Calculated properties

OsB2 (P63/mmc) | r²SCAN | E_f: -0.22 eV per atom
BaCd4S5 (P-4m2, tetragonal) | r2SCAN+rVV10 | net magnetization: 0.00 μB per atom
LuB (R-3m, rhombohedral) | r2SCAN+rVV10 | elastic shear modulus: 61 GPa | tensile modulus: 153 GPa
Ca2CdSb2 (Cmc21, orthorhombic) | HSE06 | calculated min. direct gap: 1.05 eV
TaOBr3 (C2/m, monoclinic) | r²SCAN | ion-clamped dielectric constant (r²SCAN): 4.11
NbGaSi (I41/amd, tetragonal), spin-orbit: if heavy | phonons alone in r2SCAN, at 300 K | intrinsic (phonon-limited) resistivity ρ at 300 K: 23.82 μΩ·cm | r2SCAN electron mean free path at 300 K, including any spin-orbit correction: 15.8 nm
Sr7Ru3O13 (P4/mmm, tetragonal) | r²SCAN | density ρ: 5.75 g cm⁻³ | E_hull (compound itself excluded from the hull): 10 meV per atom | E_coh: 5.37 eV per atom | Fermi-level density of states: 0.18 per eV per atom
LaYO2(O2) (Cm, monoclinic) | r²SCAN | B_0: 141 GPa